Simulation summary

crystal; space group; system; functional; surface energy γ [J m⁻²]
Ag2Cd; Immm; (001) surface, 9.0 Å film; DFT-PBE; 0.83